Computed values

Calculations on Si-site Ga (Ga_Si) (site 2 of 4) in monoclinic ordered Si₃.₅Ge₂.₅C (C2) (Ga doping level: 14.3%) with hybrid DFT (HSE06) (remark: doubtful: the cell may not be fully relaxed) yield a theoretical max. energy gap near EF of 0.710 eV.
Calculations on Nb substituting for Zr in PbZrO3 (Imma) (1 in 6) with hybrid DFT (HSE06) yield a theoretical max. energy gap near EF of 2.997 eV and a theoretical HOMO-LUMO gap of 0.000 eV.
With hybrid DFT (HSE06), we obtain for monoclinic La₂Y₂Sc₂O₉ (Cm) (remark: doubtful: this method may have relaxed the cell to another structure than the given one) a theoretical max. energy gap near EF of 4.950 eV and a theoretical HOMO-LUMO gap of 4.950 eV.
With DFT (PBEsol), we obtain for P substituting for Se (next to 1 Cd and 3 Mg) in MgCdZnSe3 (P3m1) (1 in 12) (remark: doubtful: the moment doesn't fit the electron count, so bands are partly filled on this k-mesh) a theoretical max. energy gap near EF of 0.947 eV and a theoretical HOMO-LUMO gap of 0.000 eV.
With DFT (r2SCAN), we obtain for a neutral vacant K site (Va_K) in cubic RbKNaSb (F4̄3m) (32-atom supercell) (remark: doubtful: the moment doesn't fit the electron count, so bands are partly filled on this k-mesh) a theoretical max. energy gap near EF of 1.286 eV and a theoretical HOMO-LUMO gap of 0.000 eV.
With hybrid DFT (HSE06), we obtain for rhombohedral MgZn₆O₇ (R3m) a theoretical max. energy gap near EF of 2.609 eV and a theoretical HOMO-LUMO gap of 2.609 eV.
Calculations on tetragonal WO₃ (P4/ncc) with ωB97X yield a theoretical max. energy gap near EF of 7.229 eV and a theoretical HOMO-LUMO gap of 7.229 eV. In the lab, WO3 (phase not stated) shows a band gap of 2.8 eV (orthorhombic).
With HSEsol, we obtain for stibnite Sb₂S₃ a theoretical max. energy gap near EF of 1.737 eV and a theoretical HOMO-LUMO gap of 1.737 eV. As measured, it has a band gap of 1.7 eV (0 K).
Calculations on GeC (P3m1) with PBEsol+D3(BJ) yield a theoretical max. energy gap near EF of 1.909 eV and a theoretical HOMO-LUMO gap of 1.909 eV.
With hybrid DFT (HSE06), we obtain for Si-site vanadium in monoclinic Cu₂HgSiS₂Se₂ (C2) (1/4 substitution) a theoretical max. energy gap near EF of 1.129 eV, a theoretical HOMO-LUMO gap of 1.129 eV, a total spin moment per cell of 1 Bohr magnetons and a largest single-site spin moment (m_max) of 1.169 Bohr magnetons.
With hybrid DFT (HSE06), we obtain for Cs2MoCl4I2 (I4/mmm) (remark: doubtful) a theoretical max. energy gap near EF of 1.271 eV.
With hybrid DFT (HSE06), we obtain for antifluorite Na₂Se a theoretical max. energy gap near EF of 3.009 eV and a theoretical HOMO-LUMO gap of 3.009 eV.
With DFT (PBEsol), we obtain for Si substituting for P in Al5P2Sb3 (I-4m2) (1 in 10) a theoretical max. energy gap near EF of 0.653 eV and a theoretical HOMO-LUMO gap of 0.000 eV.
With DFT (r2SCAN), we obtain for a neutral Bi vacancy (site 1 of 2) in CsRbMg2Bi2 (P4mm) (24-atom cell) (remark: doubtful) a theoretical max. energy gap near EF of 0.328 eV.
Calculations on S-site Te (Te_S) in tetragonal GeS₂ (I4̄2d) (1/32 substitution) with hybrid DFT (HSE06) yield a theoretical max. energy gap near EF of 3.043 eV and a theoretical HOMO-LUMO gap of 3.043 eV. Experiment gives undoped GeS2 (phase not stated) a band gap of 3.4 eV.
With hybrid DFT (HSE06), we obtain for a neutral vacant Ga site (Va_Ga) (next to 1 In and 3 Te) in a sheet of In₂GaTeSe₂ (36-atom supercell) a theoretical max. energy gap near EF of 1.393 eV, a total spin moment per cell of 1 Bohr magnetons and a largest single-site spin moment (m_max) of 0.424 Bohr magnetons.